Computed values

Crystal  Symmetry  Case  Functional  Remark  Electron effective mass m* [m₀]
Cs2Cd2SPo2  C2/m  -  HISS  -  0.19
Ag2SnSe3  Cmc21  -  HSE06 hybrid DFT  -  0.10
rhombohedral Lu6TeO12  R-3, No. 148  -  rev-vdW-DF2  -  0.67
Mg2MnBr6  P-31m  -  rVV10  doubtful  3.02
orthorhombic Cu2SiSeTe2  Cmc2_1, No. 36  -  DFT (PBEsol)  doubtful: the gap is so narrow that the bands may be inverted  0.39
trigonal BiSeBr  P3m1, No. 156  -  HLE17  -  0.41
SnPtO4  C2/m  sheet, 3 layers  rVV10  -  1.77
monoclinic Al2Se5  C2/m, No. 12  2D sheet, 4-layer slab  rVV10  -  0.24
rhombohedral MgS2C2O6F6  R-3, No. 148  -  LAK  -  0.86
Na4LiRuO4  C2  -  r2SCAN meta-GGA  doubtful  5.26
orthorhombic K2MgH3F  Immm, No. 71  -  r2SCAN meta-GGA  -  0.54
triclinic AlIn3Ga6P10  P1, No. 1  -  optB88-vdW  -  0.09
triclinic LiAgHgSnS3Te  P1, No. 1  -  DFT-LDA  doubtful: the gap is so narrow that the bands may be inverted  0.08
tetragonal Tl2NiBr4  P4/mmm, No. 123  -  r2SCAN meta-GGA  -  0.97
Sn3Si3N8  Pm  -  PBEsol+D3(BJ)  -  0.30
trigonal LaYSn2Sb2O12  P31m, No. 157  -  mBJ  -  0.81
rhombohedral Hf3S5Te  R3, No. 146  -  rev-vdW-DF2  -  0.53
triclinic Li3AgCd2Ge2Se6Te2  P1, No. 1  -  r2SCAN meta-GGA  -  0.17
monoclinic Pb6S5Te  C2/m, No. 12  -  DFT (PBEsol)  doubtful: the gap is so narrow that the bands may be inverted  0.12
InS  -  2D sheet  r2SCAN meta-GGA  -  0.25
monoclinic MgCd4Se2Te3  Cm, No. 8  -  DFT (PBEsol)  -  0.08
orthorhombic Mg4Cd5HgTe10  C222, No. 21  -  r2SCAN meta-GGA  -  0.14
monoclinic Pb2Sn6Se5S3  Cm, No. 8  -  SOGGA  -  0.19
tetragonal Ag3Ga2AlS6  I-4, No. 82  -  r2SCAN meta-GGA  -  0.21